DFT results

| Formula | System | Theory | Remark | Result |
|---|---|---|---|---|
| adsorption of HBr on bare hexagonal La$_2$O$_3$(0001) | molecularly adsorbed at 0.83 per nm² | RPBE-D3//r²SCAN+rVV10 | not checked against measurements; at best metastable, as a reacted form is lower in r2SCAN+rVV10 | adsorption energy, defined as E(adsorbate/surface) − E(surface) − E(free adsorbate) -0.22 eV |
| the reaction Zn(C2H5)2* → Zn(C2H5)* + C2H5* on Ir(111) | - | optB88-vdW//rev-vdW-DF2 | the same calculation in rev-vdW-DF2 missed its lab check; it probably has a faster way to split; further bonds break past the saddle | activation barrier relative to the adsorbed reactant 0.01 eV; TS energy vs. gas-phase reactant -1.80 eV |
| amorphous HfO2 with 6.7 OH per nm² | reaction [C2H5O]* + MoO2Cl2 → Cl* + [C2H5O]MoO2Cl at a full inhibitor layer of ethanol (bound by EtOH + OH* → C2H5O* + H2O; 5.9 per nm²), 1.19 nm² cell | optB88-vdW//r²SCAN+rVV10 | not checked against measurements; from a constrained structure, not a true saddle; one patch of a glass that a learned potential made; the constraint may raise the top | saddle-point energy relative to the isolated reactants -0.20 eV; energy barrier with respect to the adsorbed state 0.50 eV |
| (101) surface of α-cristobalite SiO$_2$ with a single-silanol density of 4.9 nm⁻² | Cl atom (in Cl3H2HfO3Ti; bonded to Ti; accepting an H bond from O; one of 3 alike) of the adsorbed product of the step Hf-O-H* + TiCl4 → Hf-O-TiCl3* + HCl (earlier: HfCl4 binds at O-H and loses Cl as HCl, then H2O replaces the grafted group's Cl with OH, releasing HCl (three times)), θ = 0.61 nm⁻² | r²SCAN ΔSCF on r²SCAN+rVV10 geometries | not checked against measurements; the product may have lower forms | Cl 2p3/2 binding energy minus that of Cl bonded to Ti in gaseous TiCl$_4$ -1.55 eV; Cl 2p3/2 initial-state shift vs. Ti-bound Cl in TiCl$_4$(g) -0.90 eV; final-state contribution to the Cl 2p3/2 core-level shift relative to Cl bonded to Ti in gas-phase TiCl$_4$ -0.65 eV |